Calculated properties

According to r2SCAN meta-GGA, an O atom (bonded to 3 Ga; 1.85 Å from the defect) at an O vacancy (charge +2; the missing O was bonded to 3 Ga; nearest metals Ga at 1.8 Å, Ga at 2.2 Å, Ga at 2.4 Å, Ga at 2.4 Å and Ga at 3.2 Å) in amorphous Ga2O3 (remark: such values missed their lab check; a learned potential made the glass; includes a lasting rearrangement of the glass) has a quadrupole coupling C_Q of ¹⁷O of 6.34 MHz and a field-gradient asymmetry η of 0.35.
At the r2SCAN meta-GGA level, an O atom (bonded to 1 Ga and 3 Zn; 3.64 Å from the defect) at an O vacancy (charge +2; the missing O was bonded to 2 Ga and 2 Zn; nearest metals Ga at 1.8 Å, Zn at 2.3 Å, Zn at 2.6 Å, Ga at 2.6 Å and Zn at 3.0 Å) in amorphous GaZnO_x (Ga/Zn = 2/1) (remark: such values missed their lab check; a learned potential made the glass; includes a lasting rearrangement of the glass) shows a quadrupole coupling C_Q of ¹⁷O of 4.20 MHz and a field-gradient asymmetry η of 0.61.